Simulation summary

r²SCAN+rVV10 gives P4/mmm TiAl(101) on Fddd RuGa2(001), fit 2 (remark: this method failed a lab check: work of separation) a W_sep of 3.90 J m-2.

r²SCAN gives La₃Mg₇Ga₄ (C2/m, No. 12) a net magnetization of 0.0 Bohr magnetons per atom.

r²SCAN+rVV10 gives I-42m Cu2CdSiTe4(110) on Aea2 Si2CN4(100) a W_sep of 0.448 J m-2, a smallest cross-interface atomic separation of 1.91 angstrom and a dipole-induced potential shift at the interface of -0.129 eV.

r²SCAN+rVV10 gives monoclinic ZrTe₃ (101̄) covered by tetragonal Ir₃Si (110) a W_sep of 2.76 J m-2, a smallest cross-interface atomic separation of 2.50 angstrom and a CPD of 0.682 eV.

r²SCAN+rVV10 with HSE06 band edges predicts that Fm-3m Al(111) on Pnma SrV2O6(001) (remark: this method failed a lab check: a barrier's change between two metals on one substrate) has a barrier height ΦBn of 0.549 eV and a barrier height ΦBp of 3.66 eV.

r²SCAN+rVV10 with HSE06 band edges gives a marcasite-type NiSb₂ (110)/tetragonal AlGaAs₂ (112) [zincblende (110)] stack (remark: this method failed a lab check: a barrier's change between two metals on one substrate) a barrier height ΦBn of 1.04 eV and a barrier height ΦBp of 0.705 eV.

r²SCAN+rVV10 with HSE06 band edges gives a tetragonal Ta₃B₂ (100)/β-SiB₃ (010) stack, fit 2 (remark: this method failed a lab check: a barrier's change between two metals on one substrate) a barrier height ΦBn of 0.406 eV and a barrier height ΦBp of 1.78 eV.

r²SCAN gives the NiSi₂/AlSb (001) metal-semiconductor junction an interfacial energy of 0.845 J m-2.